## CrNi₆Al [P4/mmm]
DFT (r2SCAN) results
spectral width of the hyperbolic regime: 0.00 eV
average interband ε₂ between 800 and 2500 nm: 53

## Ca₂ScRh₇P₃ [I4̄m2]
DFT (r2SCAN) results
spectral width of the hyperbolic regime: 0.00 eV
average interband ε₂ between 800 and 2500 nm: 43

## YPt8 [I4/mmm]
DFT (r2SCAN) results
spectral width of the hyperbolic regime: 0.00 eV
average interband ε₂ between 800 and 2500 nm: 54

## CaLa2MgO [P4/mmm]
r2SCAN+rVV10 results
spectral width of the hyperbolic regime: 0.00 eV
average interband ε₂ between 800 and 2500 nm: 26

## MgPd₂Sb₂ [Pmmn]
DFT (r2SCAN) results
spectral width of the hyperbolic regime: 0.00 eV
average interband ε₂ between 800 and 2500 nm: 42

## Ba3Ag2In4 [C2/m]
DFT (r2SCAN) results
spectral width of the hyperbolic regime: 0.00 eV
average interband ε₂ between 800 and 2500 nm: 36

## Y₂Au₄ZnAl₃ [P4̄m2]
DFT (r2SCAN) results
spectral width of the hyperbolic regime: 0.00 eV
average interband ε₂ between 800 and 2500 nm: 34

## YRhZn [Pnma]
DFT (r2SCAN) results
spectral width of the hyperbolic regime: 0.00 eV
average interband ε₂ between 800 and 2500 nm: 36

## Sc6P2SeS3 [C2/m]
DFT (r2SCAN) results
spectral width of the hyperbolic regime: 0.00 eV
average interband ε₂ between 800 and 2500 nm: 17

## ZnGa₄Al [C2/c]
DFT (r2SCAN) results
spectral width of the hyperbolic regime: 0.00 eV
average interband ε₂ between 800 and 2500 nm: 113

## La₂Ni₃AgGa₄ [P4̄m2]
DFT (r2SCAN) results
spectral width of the hyperbolic regime: 0.00 eV
average interband ε₂ between 800 and 2500 nm: 38

## Ba2Zn3 [Cmcm]
DFT (r2SCAN) results
spectral width of the hyperbolic regime: 0.00 eV
average interband ε₂ between 800 and 2500 nm: 41

## NiAuSn [Pnma]
DFT (r2SCAN) results
spectral width of the hyperbolic regime: 0.00 eV
average interband ε₂ between 800 and 2500 nm: 35

## Ca₂Pt₂In₃Ge [Cm]
DFT (r2SCAN) results
spectral width of the hyperbolic regime: 0.00 eV
average interband ε₂ between 800 and 2500 nm: 29

## CaCu2 [P6/mmm]
DFT (r2SCAN) results
spectral width of the hyperbolic regime: 0.12 eV
average interband ε₂ between 800 and 2500 nm: 13

## SrPtGe₂Si [I4mm]
DFT (r2SCAN) results
spectral width of the hyperbolic regime: 0.00 eV
average interband ε₂ between 800 and 2500 nm: 31

## SrCu₅Ge₂ [Immm]
DFT (r2SCAN) results
spectral width of the hyperbolic regime: 0.00 eV
average interband ε₂ between 800 and 2500 nm: 28

## LaY₂In₂ [Cmcm]
DFT (r2SCAN) results
spectral width of the hyperbolic regime: 0.00 eV
average interband ε₂ between 800 and 2500 nm: 35

## Sr2ScPt4Zn3 [P-4m2]
DFT (r2SCAN) results
spectral width of the hyperbolic regime: 0.00 eV
average interband ε₂ between 800 and 2500 nm: 33

## AgZn₈Ga₅ [I4̄]
DFT (r2SCAN) results
spectral width of the hyperbolic regime: 0.00 eV
average interband ε₂ between 800 and 2500 nm: 91

## MgAg [Pnma]
DFT (r2SCAN) results
spectral width of the hyperbolic regime: 0.00 eV
average interband ε₂ between 800 and 2500 nm: 46

## LaPtGa₂Al [Imm2]
DFT (r2SCAN) results
spectral width of the hyperbolic regime: 0.00 eV
average interband ε₂ between 800 and 2500 nm: 37

## Mn2Te2Se [R-3m]
r2SCAN+rVV10 results
spectral width of the hyperbolic regime: 0.00 eV
average interband ε₂ between 800 and 2500 nm: 24

## NiRuAl₂ [P4/mmm]
DFT (r2SCAN) results
spectral width of the hyperbolic regime: 0.00 eV
average interband ε₂ between 800 and 2500 nm: 27